DFT results

[r²SCAN] Sc2AgGa3 (Pmm2): distance between nearest gallium atoms = 2.51 angstrom, Ag–Ga nearest-neighbor distance = 2.53 angstrom, Sc–Ga nearest-neighbor distance = 2.94 angstrom
[r²SCAN] Zn6Al (P4/nbm): 400–700 nm absorption cross section per volume of a sphere in water in the small-particle limit = 3.2 μm²/μm³, 700–1350 nm absorption cross section per volume of a sphere in water in the small-particle limit = 1.1 μm²/μm³